{"formula": "CF₄ on Ru(0001)", "xc": "detailed balance with unit sticking on optB88-vdW//rev-vdW-DF2", "remark": "the same calculation in rev-vdW-DF2 missed its lab check on binding energies", "lg(k_des/s⁻¹) at T = 200 °C": 12.8, "lg(k_des/s⁻¹) at T = 300 °C": 13.0, "lg(k_des/s⁻¹) at T = 400 °C": 13.1}